First-principles data

Compound & Symmetry & Theory & Magnetic moment [μB per atom] \\
\hline
MoCrP$_2$ & No. 44 & r2SCAN & 0.00 \\